Ga4CO4 (I-4) (+1% uniaxial strain along [110]) was studied in DFT (LDA), where its calculated Eg equals 2.14 eV.

Within WC, Pt3Pd3Ge2Si (Amm2) is found to have a calculated Eg of 0.00 eV.